amorphous SiO2 with 4.1 OH/nm², reaction C3H9Si* + H2 → C3H10Si + H* at a full inhibitor layer of (dimethylamino)trimethylsilane (bound by SiMe3(NMe2) + H* → SiC3H9* + C2H7N; 2.8 per nm²), 1.45 nm² supercell, gas pressure 10 Pa; transition-state theory on r²SCAN+rVV10 (remark: this method missed its lab check on layers' densities and losses; one patch of a glass that a learned potential made; the slab has a lower form); Arrhenius E_a of the reaction from the adsorbed state at 250 °C 2.45 eV; log₁₀ of the Arrhenius prefactor for the surface reaction starting from the adsorbed state, in s⁻¹, at 250 °C 9.1; decadic logarithm of the rate coefficient in s⁻¹ for reaction out of the adsorbed state at 250 °C -14.5; log10(k_rev/s⁻¹) at 250 °C -2.9; log10 of the reactive sticking coefficient at 250 °C -26.4